Computed values

SiB2O5 (P-6) was studied in r2SCAN, where its net magnetic moment μ equals 0.0 μB per atom.